Computed values

DFT (PBEsol) gives zincblende GeSi (110) (7.8 Å film, hydrogen-capped) a CBM depth below vacuum of 3.4 eV. revPBE gives a neutral Sc vacancy (site 1 of 2) in Sc2InAl3N6 (Amm2) (24-atom cell) (remark: doubtful: the moment doesn't fit the electron count, so bands are partly filled on this k-mesh) a total spin magnetic moment of the cell of 1.83 Bohr magnetons and a largest local spin magnetic moment μ_spin of 0.211 Bohr magnetons. r2SCAN meta-GGA gives cubic HgO3Re (Pm-3m) a N(E) within ~0.4 eV of E_F of 0.540 states/eV per atom, a Voigt–Reuss–Hill shear modulus of 77.68 GPa, an aggregate Young's modulus Y (VRH) of 210.2 GPa, an elastic stiffness c11 of 367.4 GPa, an elastic stiffness c12 of 174.5 GPa and an elastic stiffness c44 of 67.19 GPa. PBE+D3(BJ) gives an isolated sheet of hexagonal Ga2SeTe (P6_3mc) (1 layer) an electron band mass of 0.16 m_0. B3LYP predicts that tetragonal Cd2MgSTe2 (I-4m2) has a theoretical widest band gap in the vicinity of the Fermi level of 2.344 eV and a theoretical E_LUMO − E_HOMO of 2.344 eV. PET-OMat-S (machine-learned potential) gives tetragonal Bi3Ga2In (100) (I-4m2) (9.3 Å film) a specific surface energy of 0.3 J/m². DFT (PBEsol) predicts that hexagonal HgSn3 (0001) (P6_3/mmc) (5.5 Å film) has a work function Φ of 4.4 eV. SevenNet-l3i5 (machine-learned potential) gives rhombohedral CoNiO3 (R3c) a volume per atom of 9 Å³/atom. DFT (PBE) gives a Pb-for-Al substitution in trigonal AlB4GaN6 (P3m1) (1 in 4) a unit-cell parameter a of 2.785 Å, a lattice parameter c of 14.10 Å, an avg. dopant–NN distance (4 neighbors) of 2.096 Å and a ΔV/V (per-atom volumes) of 3.287 %. SCAN gives B33 NiZr (001) (12.2 Å film) a work function Φ of 4.0 eV. In the lab, ZrO2 (phase not stated) shows an electron affinity of 2.07 eV. DFT-LDA gives the (100) surface of ZrO2 (P42/nmc) (5.4 Å film) a CBM depth below vacuum of 2.5 eV. PBE+D3 gives the (0001) surface of LiAg2 (P-3m1) (20.4 Å film) a specific surface energy of 1.1 J/m².